Simulation summary

Q: What does LDA give for a (11-20) slab of Ni7Co2 (space group #162) (6.4 Å slab)?
A: The workfunction is 4.86 eV.

Q: What does PBEsol give for a (110) slab of CrNb (space group #221) (8.7 Å slab)?
A: The workfunction is 4.58 eV.

Q: What does HSE06 give for a (11-20) slab of Ni2Co3Fe (space group #156) (7.4 Å slab)?
A: The workfunction is 4.17 eV.

Q: What does WC give for a (11-20) slab of Sc2TeS (space group #160) (7.5 Å slab) (remark: doubtful)?
A: The workfunction is 3.49 eV.

Q: What does PBEsol give for a (110) slab of B2 RuV (space group #221) (8.4 Å slab)?
A: The workfunction is 4.75 eV.

Task: estimate the HSE06 result for a bismuth-for-selenium substitution (Bi_Se) (site 1 of 2) in a sheet of Zr3S2Se4 (1-in-12 replacement).
Answer: workfunction 5.16 eV

Task: estimate the r2SCAN result for the (110) surface of TaNi2Al (space group Fm-3m) (12.6 Å film).
Answer: workfunction 4.48 eV

Q: What does WC give for a (010) slab of Ni4Pt3 (space group #71) (8.9 Å slab)?
A: The workfunction is 4.87 eV.